We ran harmonic transition-state theory on r²SCAN+rVV10//rev-vdW-DF2 on the reaction SiH2Cl2* → SiH2Cl* + Cl* on Si-terminated CoSi2(111) precovered with 2.7 Me-amd per nm² (1.49 nm² cell, Me-amd: N,N'-dimethylacetamidinate) (remark: the same calculation in rev-vdW-DF2 missed its lab check on clean surfaces' barriers; the layer has a lower arrangement that the search missed; the barrier may be too low, as DFT didn't follow the whole path) and found that its log10(k$_{1}$/s⁻¹), forward step, T = 200 °C is 10.1, its log10(k$_{1}$/s⁻¹), forward step, T = 300 °C is 10.4 and its log10(k$_{1}$/s⁻¹), forward step, T = 400 °C is 10.7.
When hydrogen abstraction from HCOOH* by iPr-amd* yielding HCOO* and HiPr-amd* on the (0001) surface of cobalt (HiPr-amd: N,N'-diisopropylacetamidine, iPr-amd: N,N'-diisopropylacetamidinate) is calculated with harmonic transition-state theory on optB88-vdW//rev-vdW-DF2 (remark: the same calculation in rev-vdW-DF2 missed its lab check on barriers), the log10 of the forward rate constant in s⁻¹ at 200 °C, per site at unit coverages is 9.2, the log10 of the forward rate constant in s⁻¹ at 300 °C, per site at unit coverages is 9.7, the log10 of the forward rate constant in s⁻¹ at 400 °C, per site at unit coverages is 10.0 and the log10 of the backward rate constant in site⁻¹ s⁻¹ at 300 °C and unit coverages is 7.1.
We ran harmonic transition-state theory on r²SCAN+rVV10//rev-vdW-DF2 on CoCl$_{2}$(ads) → CoCl(ads) + Cl(ads) over Cl-precovered (8.5 per nm²) Co/Si-terminated CoSi(100) (slab area 1.17 × 10⁻¹⁴ cm² per cell) (remark: the same calculation in rev-vdW-DF2 missed its lab check on clean surfaces' barriers; the surface itself rearranges; the energy of spin polarization is rev-vdW-DF2's; the layer rearranges into a higher form than its reference, and a lower one may exist; an adsorbed state may be short-lived; the barrier may be too high, as the path starts above the reactants' lowest state; only an estimate, as no saddle converged; the slab's lower magnetic state isn't used; may be off by tenths of an eV, from the treatment of spin) and found that its log10(k$_{1}$/s⁻¹), forward step, T = 200 °C is 1.2, its log10(k$_{1}$/s⁻¹), forward step, T = 300 °C is 3.2 and its log10(k$_{1}$/s⁻¹), forward step, T = 400 °C is 4.5.
When the elementary step Hf(NH)I* + H* → Hf(NH)* + HI* on Hf/N-terminated HfN(100) is calculated with harmonic transition-state theory on optB88-vdW//rev-vdW-DF2 (remark: the same calculation in rev-vdW-DF2 missed its lab check on barriers; freeing the products takes more than this barrier; probably too high; only an estimate, as no saddle converged; a reactant or product has no intact minimum), the log10 of the forward rate constant in s⁻¹ at 200 °C, per site at unit coverages is -20.9, the log10 of the forward rate constant in s⁻¹ at 300 °C, per site at unit coverages is -14.7 and the log10 of the forward rate constant in s⁻¹ at 400 °C, per site at unit coverages is -10.3.
When MoCl$_{4}$* → MoCl$_{3}$* + Cl* on Mo(321) precovered with 5.4 Si/nm² (slab area 1.11 × 10⁻¹⁴ cm² per cell) is calculated with harmonic transition-state theory on RPBE//rev-vdW-DF2 (remark: it may split as it lands; may be too fast, as any rise to the separated fragments isn't counted), the log10(k$_{1}$/s⁻¹), forward step, T = 200 °C is 12.8, the log10(k$_{1}$/s⁻¹), forward step, T = 300 °C is 12.8 and the log10(k$_{1}$/s⁻¹), forward step, T = 400 °C is 12.8.
We ran harmonic transition-state theory on optB88-vdW//rev-vdW-DF2 on the decomposition of SiH$_{2}$I$_{2}$* to SiH$_{2}$I* + I* over silicon-terminated tetragonal WSi$_{2}$(112) with preadsorbed chlorine (8.0 atoms/nm²) (slab area 1.24 × 10⁻¹⁴ cm² per cell) (remark: the same calculation in rev-vdW-DF2 missed its lab check on clean surfaces' barriers; the surface itself rearranges; the layer rearranges into a lower form than its reference; the layer has a lower arrangement that the search missed; counts from the reactant's rearranged layer; the top may be too high, as its layer is in a higher form than the reactant's; may include a further rebuilding of the surface; no saddle, and the path may rise further) and found that its log10(k$_{1}$/s⁻¹), forward step, T = 200 °C is -15.6, its log10(k$_{1}$/s⁻¹), forward step, T = 300 °C is -10.7 and its log10(k$_{1}$/s⁻¹), forward step, T = 400 °C is -7.3.
We ran harmonic transition-state theory on optB88-vdW//rev-vdW-DF2 on the reaction HCl* → Cl* + H* on Al-terminated Al3Ta(110) precovered with 9.3 C per nm² (1.4 nm² cell) (remark: the same calculation in rev-vdW-DF2 missed its lab check on clean surfaces' barriers; the surface itself rearranges; an adsorbed state may be short-lived; the layer has a lower arrangement that the search missed; the barrier may be far too high, as the path may not begin at the reactant's lowest pose; the layer rearranges into a higher form than its reference, and a lower one may exist; the search may have missed a lower arrangement of the layer; may include a further rebuilding of the surface) and found that its log10(k$_{1}$/s⁻¹), forward step, T = 200 °C is 7.4, its log10(k$_{1}$/s⁻¹), forward step, T = 300 °C is 8.2 and its log10(k$_{1}$/s⁻¹), forward step, T = 400 °C is 8.8.
We ran harmonic transition-state theory on r²SCAN+rVV10//rev-vdW-DF2 on the reaction Rh(acac)(cod)* → Rh(cyclo[CH2CH2CHCHCH2CHCHCH])(acac)* + H* on Rh(111) precovered with 11.4 Al per nm² (1.57 nm² cell, acac: acetylacetonate, cod: 1,5-cyclooctadiene) (remark: the same calculation in rev-vdW-DF2 missed its lab check on clean surfaces' barriers; a bond is so stretched that an adsorbate may be little more than its pieces; the layer has a lower arrangement that the search missed; the search may have missed a lower arrangement of the layer; the slab's lower magnetic state isn't used; may be too fast, as any rise to the separated fragments isn't counted) and found that its log10(k$_{1}$/s⁻¹), forward step, T = 200 °C is 0.0, its log10(k$_{1}$/s⁻¹), forward step, T = 300 °C is 2.2 and its log10(k$_{1}$/s⁻¹), forward step, T = 400 °C is 3.8.
We ran harmonic transition-state theory on r²SCAN+rVV10//rev-vdW-DF2 on the reaction Ir(EtCp)(cod)* + O* → Ir(cyclo[CCH2CH2CHCHCH2CH2CH])(EtCp)* + OH* on Ir(211) (cod: 1,5-cyclooctadiene) (remark: the same calculation in rev-vdW-DF2 missed its lab check on barriers; an adsorbate's ring lies on the surface, and has nearly left its metal; the barrier may be far too high, as the path may not begin at the reactant's lowest pose) and found that its log10 of the forward rate constant in s⁻¹ at 200 °C, per site at unit coverages is 3.7, its log10 of the forward rate constant in s⁻¹ at 300 °C, per site at unit coverages is 5.3, its log10 of the forward rate constant in s⁻¹ at 400 °C, per site at unit coverages is 6.4 and its log10 of the backward rate constant in site⁻¹ s⁻¹ at 300 °C and unit coverages is -8.4.
We ran harmonic transition-state theory on r²SCAN+rVV10//rev-vdW-DF2 on the reaction Ru(dmbd)(CO)$_{3}$* → Ru(CO)$_{3}$* + dmbd* on Ru(10$\bar{1}$5) precovered with 5.9 CO per nm² (1.69 nm² cell, dmbd: 2,3-dimethylbutadiene) (remark: the same calculation in rev-vdW-DF2 missed its lab check on clean surfaces' barriers; no saddle was found on the path; may be too fast, as any rise to the separated fragments isn't counted) and found that its log10(k$_{1}$/s⁻¹), forward step, T = 200 °C is 1.7, its log10(k$_{1}$/s⁻¹), forward step, T = 300 °C is 4.1 and its log10(k$_{1}$/s⁻¹), forward step, T = 400 °C is 5.7.
We ran harmonic transition-state theory on RPBE//rev-vdW-DF2 on Si$_{3}$H$_{8}$* → SiH$_{3}$SiHSiH$_{3}$* + H* on the Si-terminated TaSi$_{2}$(10$\bar{1}$2) surface with 7.9 CH$_{3}$O/nm² preadsorbed (slab area 1.53 × 10⁻¹⁴ cm² per cell) (remark: the surface itself rearranges; the layer rearranges into a lower form than its reference; an adsorbed state may be short-lived; it may split as it lands; the layer has a lower arrangement that the search missed; counts from the reactant's rearranged layer; the top may be too high, as its layer is in a higher form than the reactant's; the search may have missed a lower arrangement of the layer; may include a further rebuilding of the surface; getting through the layer probably has a higher barrier; only an estimate, as no saddle converged; further bonds break past the saddle; the reactant is unbound in this method, so this means little) and found that its log10(k$_{1}$/s⁻¹), forward step, T = 200 °C is -17.1, its log10(k$_{1}$/s⁻¹), forward step, T = 300 °C is -12.4 and its log10(k$_{1}$/s⁻¹), forward step, T = 400 °C is -9.1.
We ran harmonic transition-state theory on rev-vdW-DF2 on the reaction cyclo[C(CH3)(NCH3)N(CH3)SiH2]* → cyclo[C(CH3)(NCH3)N(CH3)SiH]* + H* on Ni/Si-terminated NiSi(010) (axes b < a < c) (remark: this method missed its lab check on barriers; a bond is so stretched that an adsorbate may be little more than its pieces; no saddle, as the path falls straight to the products) and found that its log10(k$_{1}$/s⁻¹), forward step, T = 200 °C is 13.0, its log10(k$_{1}$/s⁻¹), forward step, T = 300 °C is 13.0 and its log10(k$_{1}$/s⁻¹), forward step, T = 400 °C is 13.0.